Calculated properties

When tetragonal ordered ScTe0.5S0.5 (space group P4/mmm) (constrained to the Sc2TeSe lattice) is calculated with r2SCAN-L, the near-Fermi-level density of states (DOS, window half-width ≈ 0.2 eV) is 0.785 states/eV per atom and the ⟨vF⟩ is 4.901 10⁵ m/s.

When Z phase (NbCrN) (+1% [110] uniaxial strain, lateral dimensions fixed) is calculated with rMS-RPBEl, the near-Fermi-level density of states (DOS, window half-width ≈ 0.2 eV) is 0.373 states/eV per atom, the strain energy is 2.170 meV per atom and the σ (uniaxial, tension positive) is 6.570 GPa.

We ran DFT (LDA) on rhombohedral CsTcBr6 (space group R-3m) and found that its near-Fermi-level density of states (DOS, window half-width ≈ 0.2 eV) is 0.917 states/eV per atom.

When orthorhombic In3S4 (space group Cmmm) (-3% [010] uniaxial strain, lateral dimensions fixed) is calculated with BEEF-vdW, the near-Fermi-level density of states (DOS, window half-width ≈ 0.2 eV) is 0.145 states/eV per atom and the σ (uniaxial, tension positive) is -3.584 GPa.

When tetragonal Sc4Fe2O (space group I4/mmm) is calculated with DFT (r2SCAN), the near-Fermi-level density of states (DOS, window half-width ≈ 0.2 eV) is 0.857 states/eV per atom, the spin polarization around the Fermi energy is -40.41 % and the maximum site-projected spin moment is 2.452 μB.

We ran DFT (PBEsol) on tetragonal Cr7Ru (space group I4/mmm) and found that its near-Fermi-level density of states (DOS, window half-width ≈ 0.2 eV) is 1.007 states/eV per atom, its spin polarization around the Fermi energy is 15.20 % and its maximum site-projected spin moment is 0.492 μB.

We ran DFT (PBEsol) on Fe5PbAl4 (space group P4/mmm) and found that its near-Fermi-level density of states (DOS, window half-width ≈ 0.2 eV) is 1.127 states/eV per atom, its spin polarization around the Fermi energy is -72.61 %, its maximum site-projected spin moment is 2.214 μB and its orbital moment m_orb of the most strongly magnetic element is 0.069 μB.

When NiAgCuAl (space group Pmmm) is calculated with DFT (r2SCAN), the near-Fermi-level density of states (DOS, window half-width ≈ 0.2 eV) is 0.404 states/eV per atom and the ⟨vF⟩ is 6.184 10⁵ m/s.

When tetragonal NbIrGa5 (space group P4/mmm) is calculated with HSE12s, the near-Fermi-level density of states (DOS, window half-width ≈ 0.2 eV) is 0.346 states/eV per atom.

When monoclinic BaAu2Pb2 (space group P2_1/m) is calculated with DFT (PBEsol), the near-Fermi-level density of states (DOS, window half-width ≈ 0.2 eV) is 0.471 states/eV per atom.

We ran DFT (PBEsol) on HfMo3N2 (space group P4mm) and found that its near-Fermi-level density of states (DOS, window half-width ≈ 0.2 eV) is 0.491 states/eV per atom, its shear modulus (VRH average) is 147.7 GPa, its Young's modulus E in the Hill approximation is 379.7 GPa, its elastic tensor component C11 is 491.9 GPa, its elastic tensor component C12 is 223.1 GPa and its elastic tensor component C13 is 177.4 GPa.

When a sheet of TaMoS2Se2 (+2% uniaxial strain along a shortest lattice vector) is calculated with hybrid DFT (HSE06), the near-Fermi-level density of states (DOS, window half-width ≈ 0.2 eV) is 0.242 states/eV per atom, the strain energy is 3.797 meV per atom and the uniaxial membrane stress (negative in compression) is 2.212 N/m.